Simulation summary

At the r2SCAN-D4//ωB97X-D3(BJ) level, the gas-phase complex formed between WOF4 and NH3 prior to the addition step that gives W(NH2)(OH)F4 (singlet) (remark: not checked against measurements) shows an enthalpy relative to the separated reactants at 298 K of -68.0 kJ mol⁻¹. According to r2SCAN+rVV10, the reaction O-H* + Ru(EtCp)2 → O-Ru(EtCp)* + EtCpH (Ru(EtCp)2 = bis(ethylcyclopentadienyl)ruthenium) at a full inhibitor layer of methanesulfonic acid (bound by MeSO3H + OH* → CH3SO3* + H2O; 3.4 per nm²) on a-SiO2 (4.1 OH/nm²) (1.45 nm² cell) (remark: a spectator ligand has slipped on or left its metal; one patch of a glass that a learned potential made; the slab has a lower form) has a TS bond length of the reacting H–C pair of 2.56 Å, a TS bond length of the reacting Ru–O pair of 3.12 Å, a TS bond length of the reacting O–H pair of 1.31 Å, a shortest reacting Ru–C bond distance in the transition-state structure, of 5 of 2.13 Å and a longest reacting Ru–C distance at the TS (of 5) of 2.23 Å. At the r2SCAN+rVV10 level, monoclinic ZrO2, space group P21/c, with Ge substituted on 6.25% of the cation sublattice (clamped to the polar phase's (001) plane at +2% biaxial strain, in its own lowest orientation, one quasi-random Zr30Ge2O64 cell) shows a monoclinic cell angle of 98.8 deg, a volume per cation of 35.11 Å³ and an average in-plane normal stress, (σ1 + σ2)/2, tension positive of 1.5 GPa. According to r2SCAN-D4//ωB97X-D3(BJ), dissociative electron attachment to gas-phase BH2(SiH3) yielding BH(SiH3)⁻ + H (remark: not checked against measurements) has a thermodynamic energy threshold E_thr at 0 K of 2.90 eV. At the r2SCAN-D4//ωB97X-D3(BJ) level, dissociative attachment (e + HI → I⁻ + H, gas phase) (remark: not checked against measurements) shows a thermodynamic energy threshold E_thr at 0 K of -0.03 eV. According to r2SCAN+rVV10, a C atom (bonded to 2 H, C and S) of intact adsorbed EtSH on monoclinic HfO2 (-111) surface after fluorination (18.3 × 10¹⁴ F atoms/cm²) (coverage 0.76 per nm²) (remark: the surface is metastable, as it has a lower form; a bond of the surface opens) has a d_C-H of 1.09 Å, a r(C-C) of 1.52 Å, a d_C-S of 1.83 Å and a height along the surface normal, measured from the adsorbate-free slab's topmost heavy atom of 1.3 Å. At the RPBE//r2SCAN+rVV10 level, the reaction Cl* + H* → HCl(g) (recombinative desorption) at the two atoms of one dimer (Si-Cl and Si-H) on otherwise clean Si(001)-2×1, strained by +1.5% in its plane (2.44 nm² cell) (remark: r2SCAN+rVV10 missed its lab check on barriers; a lower path may exist; no saddle was found) shows an activation energy barrier (Ea) of 2.36 eV and an energetic span of the reaction path, desorption included (largest rise from any state to a later one) of 2.42 eV. At the HSE06 level, Mg and Ge co-doped wurtzite GaN (16.7% and 16.7% of cation sites, respectively) (stress-free, one quasi-random Ga32Mg8Ge8N48 cell, single domain) (remark: not checked against measurements) shows a piezoelectric stress constant e33 of 0.85 C/m2, a piezoelectric stress constant e31 of -0.42 C/m2, a piezoelectric stress constant e15 of -0.29 C/m2 and an e31,f of -0.65 C/m2. According to r²SCAN, monoclinic P21/c HfO2 co-doped with La (6.25%) and Ta (6.25%) on the cation sublattice (stress-free, one quasi-random Hf28La2Ta2O64 cell) (remark: not checked against measurements) has an energy above the polar orthorhombic phase (Pca2_1) of -41.0 meV per formula unit. At the ωB97M-V//ωB97X-D3(BJ) level, gaseous ZrF4(OMe2) (name: (dimethyl ether)tetrafluorozirconium) (remark: not checked against measurements; the ion is at best metastable) shows a VDE (anion) of 1.05 eV. At the harmonic transition-state theory on optB88-vdW//rev-vdW-DF2 level, the reaction CuI* → Cu* + I* on Al-terminated θ-CuAl2(001) precovered with 10.9 Al per nm² (1.46 nm² cell) (remark: the same calculation in rev-vdW-DF2 missed its lab check on clean surfaces' barriers; the saddle has no imaginary mode on a rigid slab) shows a log10(k_rev/s⁻¹) at 300 °C, per site at unit coverages of 8.1 and a log10 γ at 300 °C, γ = reaction probability per gas-surface collision of 0.0. According to optB88-vdW//rev-vdW-DF2, the reaction BCl2* → BCl* + Cl* on Cu(111) (remark: not checked against measurements) has a ΔEr (each adsorbed species calculated separately) of -0.38 eV. At the PBEsol on rescaled r2SCAN geometries (VASP) level, interstitial Ar at the extrinsic stacking fault on (111) in Ge in Fd-3m (charge 0) (remark: not checked against measurements) shows a segregation energy E_seg for the most favourable site at or adjacent to the fault (negative for binding) of -1.294 eV. At the LAK on r2SCAN geometries level, an In atom (neighbours O at 2.08, 2.09, 2.18, 2.21 and 2.46 Å; nearest metal Zn at 2.99 Å; 2.4 Å from the defect) at an O vacancy (charge +1; the missing O was bonded to 4 In; nearest metals In at 1.7 Å, In at 2.2 Å, In at 2.3 Å, In at 2.4 Å and Zn at 3.7 Å) in amorphous In-Ga-Zn-O (In:Ga:Zn = 5:1:6) (remark: a learned potential made the glass; it may ionize in a larger cell; this form is never the stable one in HSE06) shows a s contribution to the local spin moment in the PAW sphere of 0.014 electrons, an on-site p spin magnetisation within the PAW radius of 0.001 electrons and a d spin density integrated over the atom's PAW sphere of 0.004 electrons. At the PBE0-D3(BJ) on r2SCAN+rVV10 geometries level, the reaction P=O + NH3 → P(NH2)-OH of one molecule with one P=O bond in BPSG with an atomic ratio B:P:Si = 3:2:14 (modeled as Si28B6P4O75) (at one 1.45 Å bond picked as typical, with the attacked P bonded to O at 1.45, O at 1.57, O at 1.57 and O at 1.60 Å, and the double bond's O to 1 P) (remark: not checked against measurements; the glass is a bond-switching model; other bonds change too) shows an energy of the pre-reaction complex relative to the gas-phase molecule and the bare glass of 0.28 eV. At the harmonic transition-state theory on r2SCAN+rVV10//rev-vdW-DF2 level, the elementary step MoOCl4(ads) + H(ads) → MoOCl3(ads) + HCl(ads) on tetragonal MoSi2(112) with Si termination (remark: the same calculation in rev-vdW-DF2 missed its lab check on barriers; the surface itself rearranges; further bonds break past the saddle) shows a lg(kf/s⁻¹) at 200 °C, site-normalised, unit coverages of -8.6, a lg(kf/s⁻¹) at 300 °C, site-normalised, unit coverages of -4.7, a lg(kf/s⁻¹) at 400 °C, site-normalised, unit coverages of -1.9 and a log10(k_rev/s⁻¹) at 300 °C, per site at unit coverages of -1.9. According to PBEsol on HSE06 geometries, an O-site vacancy in magnesium oxide (charge +1, spin 1/2, about Oh symmetry, nucleus: O with 6 Mg at 2.08 to 2.14 Å, 2.08 Å from the atom with the most spin, mean of 12 alike) has a ¹⁷O isotropic hyperfine coupling constant of -14.0 MHz, an A_dip(¹⁷O) (A∥ = A_iso + 2A_dip) of -2.78 MHz, an e²qQ/h for ¹⁷O of -0.57 MHz and a spin density integrated over the atom's Voronoi cell of 0.019 electrons. At the r2SCAN+rVV10 level, polar orthorhombic (Pca21) ZrO2 with Zn on 3.12% of the cation sites and Mo on 3.12% of the cation sites (stress-free, one quasi-random Zr30ZnMoO64 cell) (remark: not checked against measurements) shows an ε∞ (mean) of 5.17. At the optB88-vdW//rev-vdW-DF2 level, the reaction HCN* → CH* + N* on Si-terminated ZrSi2(021) (axes c < a < b) (remark: not checked against measurements) shows a ΔEr (each adsorbed species calculated separately) of -1.09 eV. At the ωB97X-D3(BJ) level, the gas-phase protolysis transition state [MoCl5···(CH3)2NNH2]‡ leading to Mo(CH3N(CH3)NH)Cl4 + HCl (doublet path) shows a distance between the Mo and Cl atoms of the bond being broken of 2.68 Å, a Mayer bond order (MBO) of the Mo–Cl bond being broken of 0.57, a distance between the H and N atoms of the bond being broken of 1.32 Å, a Mayer bond order (MBO) of the H–N bond being broken of 0.32, a length of the forming Mo–N bond of 2.09 Å and a Mayer bond order of the developing molybdenum–nitrogen bond of 1.21. At the DD-RSH-CAM level, C substituting for O in ordered Hf0.5Zr0.5O2 in No. 2 (an ordered alloy, on the 2i site with 1 Hf + 2 Zr + 1 O neighbours at a mean 2.20 Å) (remark: a charge may not be stable) shows an E(1+/0) - E_VBM of 3.87 eV, an E_CBM - E(1+/0) of 2.65 eV, an E(0/1-) - E_VBM of 3.97 eV, an E_CBM - E(0/1-) of 2.54 eV, an E(1-/2-) - E_VBM of 4.13 eV and an E_CBM - E(1-/2-) of 2.38 eV. At the optB88-vdW//rev-vdW-DF2 level, WOF3 in No. 19 (remark: not checked against measurements; open d shells are described poorly without a U) shows a harmonic free energy of formation at 200 °C from solid W and O2 gas at 1 bar and F2 gas at 1 bar of -2.290 eV atom⁻¹, a harmonic free energy of formation at 300 °C from solid W and O2 gas at 1 bar and F2 gas at 1 bar of -2.225 eV atom⁻¹ and a harmonic free energy of formation at 400 °C from solid W and O2 gas at 1 bar and F2 gas at 1 bar of -2.161 eV atom⁻¹. At the r2SCAN+rVV10 level, RuO4 adsorbed on a full inhibitor layer of CF3COOH (bound by CF3COOH → C2O2F3* + ½ H2; 5.6 per nm²) on clean (100)-oriented TiN surface (1.78 nm² cell) (remark: its electronic state is in doubt) shows a nearest-neighbor distance from the molecule's Ru to inhibitor F of 3.35 Å, a Δz of the precursor's Ru from the undisturbed layer's top heavy atom, positive above it of 2.8 Å and a net Bader charge on the adsorbed molecule of -0.04 e. According to r2SCAN on r2SCAN+rVV10 geometries, intact adsorbed OH on bare CoSi2(111), ending in a Si-Co-Si trilayer (coverage 0.91 per nm²) has a Φ_(surface+adsorbate) of 5.00 eV. At the B3LYP-D4/C-PCM level, the second activated complex formed as HF acts with H3O⁺ to break the Si–O bond of SiF3-OSi(OH)2F (a cluster mimicking SiO2) in aqueous solution (3 further explicit waters, etchant at 1 mol/L, its parts already together, associative path; at this point: Si-O forms) shows a length of the Si–O bond to the leaving group of 1.692 Å, an imaginary frequency (absolute value) of 53 cm-1, a length of the forming Si–O bond of 2.572 Å and a bond angle between the attacking and departing groups of 77 deg. According to B2GP-PLYP-D3(BJ)//ωB97X-D3(BJ), gaseous ZrCl2 (name: zirconium dichloride) (remark: the singlet is spin-contaminated, so the true gap is probably about twice this) has an electronic energy difference (singlet minus triplet) of 0.15 eV. At the RPBE on rescaled rev-vdW-DF2 geometries level, one Pt-for-Al substitution 5.8 Å deep in RuAl(100) with Al termination (remark: the same calculation in rev-vdW-DF2 missed its lab check on pure metals) shows a ΔE_sub (Pt from Pt(s), Al to Al(s)) of 1.78 eV. According to LAK on r2SCAN geometries, InP:Si (F-43m, N_Si = 3.1×10²⁰ cm⁻³, 1.56% of P sites) (periodic array of neutral dopants, at the undoped r2SCAN+rVV10 lattice, no spin-orbit coupling) (remark: not checked against measurements; the mass is rough, as the band is strongly mixed) has a zone-folding-corrected Fermi velocity ratio vF(doped)/vF(undoped band) of 0.87. According to HSE06-D3//r2SCAN+rVV10, SiH4 adsorbed on amorphous Si3N4 with 4.3 F and 4.3 NH per nm² (coverage 0.86 per nm², intact) (remark: not checked against measurements; one small patch, and a learned potential made the glass; the surface is metastable, as it has a lower form) has an energy of adsorption, negative when adsorption is favorable of -0.37 eV. At the LDA on r2SCAN+rVV10 geometries level, a free-standing (011) slab of polar orthorhombic (Pca21) ZrO2 with 8 cation layers (polar axis c, 1×2 cell, with 3 × (F⁻ added on the positive face and O replaced by F on the negative face) per 76 Å² cell) (remark: not checked against measurements; it may have no barrier to the lower form; only metastable) shows a vacuum level of the positively polarized surface relative to the negatively polarized surface of 0.37 eV. According to B2GP-PLYP-D3(BJ)//ωB97X-D3(BJ), gaseous Mo(Me-amd) (name: (N,N'-dimethylacetamidinato)molybdenum) (remark: not checked against measurements) has a vertical ionization energy of 5.61 eV and a first adiabatic ionization energy of 5.10 eV. According to transition-state theory on r2SCAN+rVV10, the reaction O-H* + RuO4 → O-RuO3(OH)* on OH-terminated 4H-SiC(0001) (one OH per surface Si atom) (0.98 nm² cell, gas at 10 Pa) (remark: this method missed its lab check on sticking probabilities; a higher saddle may lie on the way; an electron probably moves on adsorption; on the hexagonally stacked one of this polytype's two terraces; the path was followed in a higher electronic state; the product can fall back, so it assumes a further step that takes 1 s) has a log10 of the net turnover frequency in s⁻¹ at 150 °C, neglecting competing reactions of -22.0, a log10 of the net turnover frequency in s⁻¹ at 250 °C, neglecting competing reactions of -20.2, a log10 of the net turnover frequency in s⁻¹ at 350 °C, neglecting competing reactions of -19.0 and a log10 of the net turnover frequency in s⁻¹ at 450 °C, neglecting competing reactions of -18.1.